a-Al2O3 (7.2 OH/nm²), reaction O-H* + MoOF4 → O-MoOF3* + HF at a full inhibitor layer of aniline (bound by aniline + OH* → C6H6N* + H2O; 4.5 per nm²), less one molecule per cell,, supercell area of 1.11 nm²
functional: optB88-vdW//r²SCAN+rVV10
remark: not checked against measurements; a higher saddle may lie on the way; one patch of a glass that a learned potential made; the slab has a lower form
TS energy relative to separated reactants: 0.32 eV
energy barrier with respect to the adsorbed state: 1.53 eV
ΔE_TS, inhibited minus uninhibited surface, each at its best site: 1.53 eV

near-interfacial regular In-O bond in model 2 of the amorphous SiO2/InGaZnO4 stack, both layers being amorphous, 0.2 Å into the amorphous SiO2 from interface 2, total charge 0, reaction: In-O + H2 → In-H + H-O
functional: RPBE + transition-state theory with a kT/h prefactor
remark: one path at one site in one model; may include a change elsewhere in the stack; not checked against measurements
log10 of the forward rate constant (s⁻¹) from the ZPE-corrected barrier at 125 °C: -3.1
log10 of the forward rate constant (s⁻¹) from the ZPE-corrected barrier at 400 °C: 3.7
log10 of the ZPE-corrected reverse rate constant in s⁻¹ at 125 °C: 10.7
log10 of the ZPE-corrected reverse rate constant in s⁻¹ at 400 °C: 11.8

N dangling bond (backed by two Si) near the interface of Si3N4 on Si(001), Si side of interface 1, d = 0.7 Å
functional: HSE
remark: one site in one model
total spin magnetization in charge state -1: 0.00 μB
nearest-neighbour distance of the N atom (N–Si), q = -1: 1.63 Å
intrinsic atomic orbital (IAO) partial charge of N in charge state -1: -1.16 e

β-phase Si3N4 (0001) surface with areal densities of 6.0 NH2/nm² and 6.0 NH/nm², band of the bend of CH bonded to two C and Hf (mixed with the C-C stretch of CH bonded to two C and Hf; the 3rd highest in wavenumber of 5 such; 2 modes per cell) at the reacting site after the step N-H* + HfCp(NMe2)3 → N-Hf(C5H5)(NMe2)2* + HNMe2, simulation cell of 1.5 nm²
functional: r²SCAN+rVV10
remark: such values missed their lab check in r2SCAN+rVV10; the product may have lower forms
intensity-weighted band center in the harmonic approximation: 1031 1/cm
ω_harm (D in place of H): 782 1/cm

heavily phosphorus-doped 3C-SiC (F-43m) with 0.926% silicon-site substitution (4.5×10²⁰ cm⁻³), periodically repeated neutral dopants, lattice constants fixed at the undoped r2SCAN values, no SOC
functional: LAK on r²SCAN geometries
remark: the same calculation in HSE06 missed its lab check
m*_e,opt of the undoped host in the RBA at matched carrier density: 0.337 m_e
unscreened plasma energy of the undoped host in the rigid-band approximation at the same electron concentration: 1.35 eV

cubic rhodium aluminide (space group Pm-3m), Co-on-Al substitution (CoAl)
functional: PBEsol + defect scattering theory
remark: not checked against measurements; may not be converged with the cell's size; the functionals differ widely
Δρ_0/c in the dilute limit: 14.6 μΩ cm per at.%

gaseous AlMe2(NHtBu)⁺, doublet, cation of: (tert-butylamido)dimethylaluminium
functional: ωB97X-D3(BJ)
Al(center)–C(ligand) distance: 1.924 Å
Al–N distance: 1.941 Å
bond angle ∠(C–Al–C): 137 deg
min ∠C-Al-N: 111 deg
maximum C-Al-N angle: 112 deg

Pbcn-phase HfO2 with Ti substituting 25% of the cations, no applied stress, one SQS realization with cell contents Hf24Ti8O64
functional: HSE06 on r²SCAN+rVV10 geometries
remark: not checked against measurements
theoretical E_g (counting any defect levels): 4.86 eV

Ni adatom on a freestanding 1T-phase HfSe2 monolayer
functional: HSE
remark: a hybrid suits the metal reservoir poorly; not checked against measurements
neutral defect formation energy referenced to fcc Ni: 0.61 eV

ZnCl2 adsorbed on Rh(111) precovered with 11.9 Zn per nm², 1.01 nm² cell
functional: rev-vdW-DF2
remark: the surface itself rearranges; an adsorbed state may be short-lived
Bader charge on the adsorbate (net): -0.51 e
adsorbate-induced work function change: 0.44 eV
highest harmonic wavenumber of the adsorbate: 260 1/cm

tetragonal HfGeTe (space group P4/nmm), relaxed using the r2SCAN functional
functional: HSE06 + Boltzmann transport with a constant relaxation time
remark: the same calculation in r2SCAN missed its lab check on Hall coefficients for a constant mean free path; so anisotropic that a polycrystal's value can lie far from the mean
low-field Hall coefficient R_0 for H ∥ a at T = 295 K: -1.42 ×10⁻¹⁰ m³/C
ordinary Hall coefficient R_0 in the low-field limit (T = 295 K, H ∥ c, negative for electrons): 1.59 ×10⁻¹⁰ m³/C
directional mean of the ordinary Hall coefficient for ω_cτ ≪ 1 at 295 K (R_H < 0 for electrons): -0.419 ×10⁻¹⁰ m³/C

a-SiO2 (4.1 OH/nm²), reaction O-H* + Hf(OtBu)4 → O-Hf(OtBu)3* + tBuOH (Hf(OtBu)4 = tetrakis(tert-butoxo)hafnium) at a full inhibitor layer of (dimethylamino)trimethylsilane (bound by SiMe3(NMe2) + H* → SiC3H9* + C2H7N; 2.8 per nm²), supercell area of 1.45 nm²
functional: HSE06-D3(BJ)//r²SCAN+rVV10
remark: not checked against measurements; one patch of a glass that a learned potential made; the slab has a lower form
net reaction energy with reactants and products at infinite separation: 1.01 eV

gaseous BH3(AsH3), name: (arsine)trihydridoboron
functional: ωB97M-V//ωB97X-D3(BJ)
As 4p character of the orbital vacated on vertical ionization: 38 %
H 1s character of the orbital vacated on vertical ionization: 29 %
B 2p character of the orbital vacated on vertical ionization: 21 %
As 4s character of the orbital vacated on vertical ionization: 6 %
r_rms (ionized orbital, vertical ionization): 1.8 Å

δ′-dititanium nitride (space group I41/amd), relaxed using the r2SCAN functional
functional: PBEsol + Boltzmann transport with a constant mean free path
remark: the same calculation in r2SCAN missed its lab check; the mean Hall coefficient's sign depends on the scattering that is assumed
low-field Hall coefficient R_0 for H ∥ a at T = 295 K: 1.04 ×10⁻¹⁰ m³/C
ordinary Hall coefficient R_0 in the low-field limit (T = 295 K, H ∥ c, negative for electrons): -0.682 ×10⁻¹⁰ m³/C
directional mean of the ordinary Hall coefficient for ω_cτ ≪ 1 at 295 K (R_H < 0 for electrons): 0.463 ×10⁻¹⁰ m³/C

the 180° domain wall on (11-20) in wurtzite GaN, the armchair inversion boundary, at +5% biaxial strain across the polar axis
functional: r²SCAN+rVV10
remark: not checked against measurements; small changes of the gap are unreliable
theoretical E_g (of a single domain, on the supercell's k-mesh): 1.70 eV
theoretical E_g (with the walls, on the supercell's k-mesh): 1.67 eV
valence band maximum referenced to the monodomain VBM: 0.03 eV
conduction band offset relative to a single domain: 0.00 eV

the Σ3 (112)[1-10] symmetric tilt grain boundary in bcc Mo, pulled along its normal at 0 K with the lateral lattice held, 20-site bicrystal 2.7 Å across at its narrowest with boundaries 13 Å apart, 450 eV cutoff, strain counted from the clean bicrystal's length, tension positive
functional: GGA-PBEsol
σ_n at ε = 0%: 0.2 GPa
σ_n at ε = 3%: 11.7 GPa
σ_n at ε = 6%: 20.6 GPa
σ_n at ε = 9%: 27.3 GPa
σ_n at ε = 12%: 32.6 GPa
σ_n at ε = 15%: 36.5 GPa

amorphous InGaZnO4 of low density (5.24 g/cm³), O atom (bonded to 1 In and 2 Ga at 1.81 to 2.08 Å), defect-free, quenched sample 5
functional: r²SCAN
remark: such values missed their lab check; a learned potential made the glass
nuclear quadrupole coupling constant C_Q of ¹⁷O: 5.80 MHz
asymmetry η_Q of the quadrupole coupling tensor: 0.40

amorphous In-Ga-Zn-O (In:Ga:Zn = 3:2:1), H atom (neighbours Ga at 1.56 Å (which has 4 O); nearest O at 2.43 and 2.60 Å) at interstitial H (charge -1; as H on metal; nearest metals Ga at 1.6 Å, In at 2.5 Å, In at 2.7 Å, Ga at 3.2 Å and Ga at 3.3 Å)
functional: r²SCAN
remark: such values missed their lab check, which had only other elements; a learned potential made the glass; usually not the lowest form at this charge; includes a lasting rearrangement of the glass
²H quadrupolar coupling constant (C_Q): 0.081 MHz
asymmetry η_Q of the quadrupole coupling tensor: 0.10

Hf(HBr)(NH2)Br* on Hf/N-terminated HfN(100)
functional: rev-vdW-DF2
remark: this method missed its lab check; the program warned about an electronic state
formation energy taking Hf(s), HBr(g), NH3(g) and H2(g) as the reference states: -3.85 eV

zinc-blende GaAs (space group F-43m), C on As's site next to interstitial H, in its lowest form at each charge
functional: DD-r²SCAN
minimum principal component of the elastic dipole tensor for q = 0 (positive = expansive): -7.9 eV
second-largest principal component of the elastic dipole tensor for charge state 0 (positive if the defect expands the lattice): -7.9 eV
largest principal value of the elastic dipole tensor in charge state 0 (positive for lattice expansion): -0.1 eV

gas-phase reaction NiCl2(PMe3)2 → NiCl2(PMe3) + PMe3
functional: a collision-limit estimate on ωB97M-V//PBE0-D3(BJ)
remark: not checked against measurements; unsure, as CCSD(T) disagrees; a ground state's spin is unsure
log10 of the upper limit to the high-pressure-limit rate constant (s⁻¹) at 200 °C: 6.8
log10 of the upper limit to the high-pressure-limit rate constant (s⁻¹) at 300 °C: 9.2
log10 of the upper limit to the high-pressure-limit rate constant (s⁻¹) at 400 °C: 10.8

atomic H adsorbed on hydroxylated bixbyite Y2O3(111), with 3.1 bridging OH per nm², θ = 0.52 nm⁻²
functional: r²SCAN+rVV10
remark: not checked against measurements
binding energy to the surface (negative if bound): -1.52 eV
adsorption energy with respect to 1/2 H2(g): 0.82 eV

the reaction CCCCC* → CCC* + C2* on Si-terminated IrSi(011) (axes b < a < c)
functional: rev-vdW-DF2
d(C–C) at the saddle point for the bond being cleaved: 2.07 Å
modulus of the imaginary harmonic frequency of the transition structure on a rigid slab: 425 1/cm
net adsorbate charge at the transition state from Bader analysis: -2.56 e
ZPE correction to the forward barrier: -0.06 eV

V_O near the a-Al2O3/a-SiO2 interface, 0.6 Å into the amorphous Al2O3 from interface 1, total charge 0, reaction: the O vacancy + H2 → 2 H on its cations
functional: HISS
remark: one path at one site in one model; not checked against measurements
forward energy barrier: 0.85 eV
E_TS − E_FS: 2.04 eV
total-energy change from initial to final state: -1.20 eV

Ru-substituted IrAl(110) (one Al replaced in the terminating Al/Ir plane)
functional: BEEF-vdW on rescaled rev-vdW-DF2 geometries
remark: the same calculation in rev-vdW-DF2 missed its lab check on pure metals
energy to replace one aluminum atom with ruthenium using the elemental solids as reservoirs: 3.11 eV
solute segregation energy (zero at the corresponding site 4.4 Å deep, negative where this site is more stable): -0.86 eV

parallel bilayer of CdBr2 on InSe midway between AbbA BcA and AbbA CaB stacking, stacking written from the bottom layer up, anion sites capitalized, lattice mismatch fully accommodated by strain
functional: HSE06-D3(BJ) on r²SCAN+rVV10 geometries
remark: not checked against measurements; sensitive to the layer spacing, which this method didn't relax
energy measured from the AbbA BcA stacking sequence: 20.18 meV per unit cell

two-atom system of uncharged K and Mn in free space, lowest-lying state found, measured from the free-atom dissociation limit
functional: scalar-relativistic r²SCAN
remark: not checked against measurements
two-body interaction energy at 3 Å separation: 0.039 eV
two-body interaction energy at 3.25 Å separation: -0.154 eV

monoclinic (P21/c) ZrO2 with La on 6.25% of the cation sites, Ti on 3.12% of the cation sites and compensating vacancies on 1.56% of the O sites, stress-free, one quasi-random Zr29La2TiO63 cell
functional: r²SCAN+rVV10
remark: not checked against measurements
smallest pseudocubic lattice constant: 5.175 Å
b_pc (a_pc ≤ b_pc ≤ c_pc): 5.249 Å
long-axis lattice parameter of the pseudocubic cell: 5.300 Å

the reaction SiH2Cl2* → SiHCl2* + H* on Si-terminated CoSi2(111) precovered with 5.4 SiCl per nm², 1.12 nm² cell
functional: harmonic transition-state theory on RPBE//rev-vdW-DF2
remark: the reactant is unbound in this method, so this means little
log10 k_fwd (s⁻¹) at 200 °C: 1.8
log10 k_fwd (s⁻¹) at 300 °C: 3.6
log10 k_fwd (s⁻¹) at 400 °C: 4.8

amorphous ternary oxide containing indium and gallium in a mole ratio of 3 to 1, O atom (bonded to 3 In; to 3 In and 1 Ga without the defect; 3.85 Å from the defect) at interstitial H (charge -1; as H on metal; nearest metals In at 1.9 Å, In at 2.0 Å, In at 3.2 Å, In at 3.4 Å and In at 3.5 Å)
functional: HSE06 on r²SCAN geometries
remark: such values missed their lab check; a learned potential made the glass; usually not the lowest form at this charge; the sign means little, as η is near 1
nuclear quadrupole coupling constant C_Q of ¹⁷O: 3.78 MHz

c-[C(C(CH)(CH3))CHCHC(CH3)CHCH]* → c-[C(C(C)(CH3))CHCHC(CH3)CHCH]* + H* on Ru(0001)
functional: optB88-vdW//rev-vdW-DF2
remark: not checked against measurements
ΔE of reaction with adsorbates at infinite separation: -0.19 eV

gaseous Mn(OH)(CO)3, name: tricarbonyl(hydroxo)manganese
functional: binary-encounter-Bethe (BEB) theory on Hartree-Fock orbitals with an ωB97M-V threshold
remark: not checked against measurements; its ionization threshold is unsure; Hartree-Fock's electronic state may differ from DFT's
maximum total EI cross section: 12.2 Å²
electron energy E_max at peak ionization cross section: 104 eV